DD-PBE0 on HSE06 geometries run on monoclinic ZrO2 (P21/c), Nb on Zr's site next to interstitial F, charge -2, spin 1, about C1 symmetry, nucleus: Zr with 7 O at 2.03 to 2.30 Å, 3.39 Å from the atom with the most spin (remark: not checked against measurements; the sign means little, as η is near 1) finished: quadrupole coupling eQVzz/h of ⁹¹Zr = 34.2 MHz
PBEsol on HSE06 geometries run on HfZrO4 (Pc, No. 7), (W_Hf + Al_Hf) complex, polar orthorhombic phase, Hf and Zr in alternate (001) planes, charge 0, spin 1/2, about C1 symmetry, nucleus: Zr with 7 O at 2.06 to 2.27 Å, 3.39 Å from the atom with the most spin (remark: not checked against measurements) finished: quadrupole coupling eQVzz/h of ⁹¹Zr = 35.5 MHz